SrAlSnH [P3m1] by r2SCAN shifted to the HSE06 gap -> calculated E_onset − Eg 0.67 eV, threshold energy for direct absorption of 10 per micrometer 2.15 eV, absorption coefficient at 589 nm from direct transitions 8.5 per μm, ideal solar cell efficiency η (thickness L = 0.5 μm, direct absorption) 14.6 %
NiFe5(PO4)6 [P1] by r2SCAN+U shifted to the HSE06 gap -> calculated E_onset − Eg 0.01 eV, threshold energy for direct absorption of 10 per micrometer 1.48 eV, absorption coefficient at 589 nm from direct transitions 6.3 per μm, ideal solar cell efficiency η (thickness L = 0.5 μm, direct absorption) 31.6 %
VPS4 [C2/m] by r2SCAN+rVV10 shifted to the HSE06 gap -> calculated E_onset − Eg 0.00 eV, threshold energy for direct absorption of 10 per micrometer 1.24 eV, absorption coefficient at 589 nm from direct transitions 45 per μm, ideal solar cell efficiency η (thickness L = 0.5 μm, direct absorption) 29.0 %
lithium cerium samarium selenide Li2CeSmSe4 [P2/m] by r2SCAN shifted to the HSE06 gap (remark: 4f levels left out) -> calculated E_onset − Eg 0.31 eV, threshold energy for direct absorption of 10 per micrometer 4.44 eV, absorption coefficient at 589 nm from direct transitions 0.00 per μm, ideal solar cell efficiency η (thickness L = 0.5 μm, direct absorption) 7.7 %
Pm2Br5 [P21/m] by r2SCAN+rVV10 shifted to the HSE06 gap (remark: 4f levels left out) -> calculated E_onset − Eg 0.18 eV, threshold energy for direct absorption of 10 per micrometer 1.89 eV, absorption coefficient at 589 nm from direct transitions 14 per μm, ideal solar cell efficiency η (thickness L = 0.5 μm, direct absorption) 23.7 %
Li8Sb2Te [Immm] by r2SCAN shifted to the HSE06 gap -> calculated E_onset − Eg 0.79 eV, threshold energy for direct absorption of 10 per micrometer 3.09 eV, absorption coefficient at 589 nm from direct transitions 0.18 per μm, ideal solar cell efficiency η (thickness L = 0.5 μm, direct absorption) 11.2 %
lead cerium silver chloride PbCeAg2Cl8 [P2/m] by r2SCAN+rVV10 shifted to the HSE06 gap -> calculated E_onset − Eg 0.16 eV, threshold energy for direct absorption of 10 per micrometer 1.59 eV, absorption coefficient at 589 nm from direct transitions 18 per μm, ideal solar cell efficiency η (thickness L = 0.5 μm, direct absorption) 28.0 %
rubidium niobium arsenide Rb7NbAs4 [Pmn21] by r2SCAN+rVV10 shifted to the HSE06 gap -> calculated E_onset − Eg 0.21 eV, threshold energy for direct absorption of 10 per micrometer 1.95 eV, absorption coefficient at 589 nm from direct transitions 11 per μm, ideal solar cell efficiency η (thickness L = 0.5 μm, direct absorption) 24.1 %
TlCuHfS3 [Cmcm] by r2SCAN shifted to the HSE06 gap -> calculated E_onset − Eg 0.16 eV, threshold energy for direct absorption of 10 per micrometer 2.94 eV, absorption coefficient at 589 nm from direct transitions 2.6 per μm, ideal solar cell efficiency η (thickness L = 0.5 μm, direct absorption) 21.9 %
lanthanum bismuth sulfide LaBiS3 [P21/m] by r2SCAN shifted to the HSE06 gap + spin-orbit coupling -> calculated E_onset − Eg 0.20 eV, threshold energy for direct absorption of 10 per micrometer 2.19 eV, absorption coefficient at 589 nm from direct transitions 9.3 per μm, ideal solar cell efficiency η (thickness L = 0.5 μm, direct absorption) 26.4 %
sodium thallium tungsten fluoride NaTl2WF6 [C2/m] by r2SCAN+U shifted to the HSE06 gap -> calculated E_onset − Eg 2.65 eV, threshold energy for direct absorption of 10 per micrometer 4.79 eV, absorption coefficient at 589 nm from direct transitions 0.032 per μm, ideal solar cell efficiency η (thickness L = 0.5 μm, direct absorption) 4.3 %
thallium gold plutonium selenide TlAuPuSe3 [Cmcm] by r2SCAN+rVV10 shifted to the HSE06 gap -> calculated E_onset − Eg 0.59 eV, threshold energy for direct absorption of 10 per micrometer 0.98 eV, absorption coefficient at 589 nm from direct transitions 14 per μm, ideal solar cell efficiency η (thickness L = 0.5 μm, direct absorption) 1.2 %
thallium uranium neptunium telluride Tl3UNp2Te6 [C2/m] by r2SCAN+rVV10 shifted to the HSE06 gap -> calculated E_onset − Eg 0.53 eV, threshold energy for direct absorption of 10 per micrometer 1.43 eV, absorption coefficient at 589 nm from direct transitions 12 per μm, ideal solar cell efficiency η (thickness L = 0.5 μm, direct absorption) 17.2 %
RbC6HO4Cl2·2H2O [P21/c] by r2SCAN+rVV10 shifted to the HSE06 gap -> calculated E_onset − Eg 0.00 eV, threshold energy for direct absorption of 10 per micrometer 2.14 eV
Rb11O5Br [C2/m] by r2SCAN+rVV10 shifted to the HSE06 gap -> calculated E_onset − Eg 0.32 eV, threshold energy for direct absorption of 10 per micrometer 2.38 eV, absorption coefficient at 589 nm from direct transitions 4.7 per μm, ideal solar cell efficiency η (thickness L = 0.5 μm, direct absorption) 20.9 %
lithium lead plutonium bromide Li2PbPuBr8 [P-1] by r2SCAN+rVV10 shifted to the HSE06 gap -> calculated E_onset − Eg 0.22 eV, threshold energy for direct absorption of 10 per micrometer 4.38 eV, absorption coefficient at 589 nm from direct transitions 4.8 per μm, ideal solar cell efficiency η (thickness L = 0.5 μm, direct absorption) 25.1 %
YCrPoO6 [P-31c] by r2SCAN shifted to the HSE06 gap -> calculated E_onset − Eg 0.11 eV, threshold energy for direct absorption of 10 per micrometer 2.26 eV, absorption coefficient at 589 nm from direct transitions 2.8 per μm, ideal solar cell efficiency η (thickness L = 0.5 μm, direct absorption) 18.5 %
europium neptunium oxide EuNpO3 [Pnma] by r2SCAN shifted to the HSE06 gap -> calculated E_onset − Eg 0.02 eV, threshold energy for direct absorption of 10 per micrometer 1.78 eV, absorption coefficient at 589 nm from direct transitions 36 per μm, ideal solar cell efficiency η (thickness L = 0.5 μm, direct absorption) 29.8 %
K2Mg2SbP [P4mm] by r2SCAN+rVV10 shifted to the HSE06 gap -> calculated E_onset − Eg 0.14 eV, threshold energy for direct absorption of 10 per micrometer 3.06 eV, absorption coefficient at 589 nm from direct transitions 1.2 per μm, ideal solar cell efficiency η (thickness L = 0.5 μm, direct absorption) 19.8 %
sodium thorium phosphide Na2ThP2 [P-3m1] by r2SCAN shifted to the HSE06 gap -> calculated E_onset − Eg 0.27 eV, threshold energy for direct absorption of 10 per micrometer 2.34 eV, absorption coefficient at 589 nm from direct transitions 0.00 per μm, ideal solar cell efficiency η (thickness L = 0.5 μm, direct absorption) 14.9 %
radium iron selenide RaFe2Se3 [Pm] by r2SCAN+rVV10 shifted to the HSE06 gap -> calculated E_onset − Eg 0.08 eV, threshold energy for direct absorption of 10 per micrometer 2.15 eV, absorption coefficient at 589 nm from direct transitions 2.0 per μm, ideal solar cell efficiency η (thickness L = 0.5 μm, direct absorption) 20.0 %
AgGaGeS4 (AGGS) [P1] by r2SCAN shifted to the HSE06 gap -> calculated E_onset − Eg 0.26 eV, threshold energy for direct absorption of 10 per micrometer 3.87 eV, absorption coefficient at 589 nm from direct transitions 0.00 per μm, ideal solar cell efficiency η (thickness L = 0.5 μm, direct absorption) 5.5 %
cesium lithium silver selenide Cs2LiAgSe2 [Ibam] by r2SCAN+rVV10 shifted to the HSE06 gap -> calculated E_onset − Eg 0.17 eV, threshold energy for direct absorption of 10 per micrometer 3.58 eV, absorption coefficient at 589 nm from direct transitions 0.00 per μm, ideal solar cell efficiency η (thickness L = 0.5 μm, direct absorption) 9.5 %
calcium nickel oxide CaNi2O4 [C2/c] by r2SCAN+U shifted to the HSE06 gap -> calculated E_onset − Eg 0.24 eV, threshold energy for direct absorption of 10 per micrometer 3.05 eV, absorption coefficient at 589 nm from direct transitions 0.00 per μm, ideal solar cell efficiency η (thickness L = 0.5 μm, direct absorption) 8.3 %
copper aluminum selenide CuAl5Se8 [P-42m] by r2SCAN shifted to the HSE06 gap -> calculated E_onset − Eg 0.41 eV, threshold energy for direct absorption of 10 per micrometer 3.61 eV, absorption coefficient at 589 nm from direct transitions 0.00 per μm, ideal solar cell efficiency η (thickness L = 0.5 μm, direct absorption) 9.1 %
potassium manganese titanium sulfide KMnTiS3 [P-1] by r2SCAN shifted to the HSE06 gap -> calculated E_onset − Eg 0.14 eV, threshold energy for direct absorption of 10 per micrometer 1.87 eV, absorption coefficient at 589 nm from direct transitions 8.3 per μm, ideal solar cell efficiency η (thickness L = 0.5 μm, direct absorption) 24.4 %
KSe3 [C2] by r2SCAN+rVV10 shifted to the HSE06 gap -> calculated E_onset − Eg 0.05 eV, threshold energy for direct absorption of 10 per micrometer 1.84 eV, absorption coefficient at 589 nm from direct transitions 20 per μm, ideal solar cell efficiency η (thickness L = 0.5 μm, direct absorption) 30.2 %
sodium cadmium manganese bromide NaCd2MnBr8 [P2/m] by r2SCAN+U+rVV10 shifted to the HSE06 gap -> calculated E_onset − Eg 0.12 eV, threshold energy for direct absorption of 10 per micrometer 1.72 eV, absorption coefficient at 589 nm from direct transitions 8.4 per μm, ideal solar cell efficiency η (thickness L = 0.5 μm, direct absorption) 29.8 %
AgMnO4 (silver permanganate) [P21/c] by r2SCAN shifted to the HSE06 gap -> calculated E_onset − Eg 0.04 eV, threshold energy for direct absorption of 10 per micrometer 1.77 eV, absorption coefficient at 589 nm from direct transitions 44 per μm, ideal solar cell efficiency η (thickness L = 0.5 μm, direct absorption) 31.1 %
BaSe2 (barium diselenide) [I41/amd] by r2SCAN+rVV10 shifted to the HSE06 gap -> calculated E_onset − Eg 0.58 eV, threshold energy for direct absorption of 10 per micrometer 3.00 eV, absorption coefficient at 589 nm from direct transitions 0.86 per μm, ideal solar cell efficiency η (thickness L = 0.5 μm, direct absorption) 13.4 %
barium samarium telluride BaSm2Te4 [Pnma] by r2SCAN+rVV10 shifted to the HSE06 gap (remark: 4f levels left out) -> calculated E_onset − Eg 0.67 eV, threshold energy for direct absorption of 10 per micrometer 2.59 eV, absorption coefficient at 589 nm from direct transitions 1.5 per μm, ideal solar cell efficiency η (thickness L = 0.5 μm, direct absorption) 16.1 %
Au4PbP10 [R3m] by r2SCAN shifted to the HSE06 gap -> calculated E_onset − Eg 0.94 eV, threshold energy for direct absorption of 10 per micrometer 2.09 eV, absorption coefficient at 589 nm from direct transitions 11 per μm, ideal solar cell efficiency η (thickness L = 0.5 μm, direct absorption) 8.9 %